According to DFT-r2SCAN, C segregated at the Σ9 (221)[1-10] symmetric tilt grain boundary in fcc Cu (solute coverage of one atom per 0.77 nm²) (remark: this method missed its lab check) has a solute binding energy at the most stable site relative to an interstitial site in bulk Cu, negative if bound of -0.70 eV.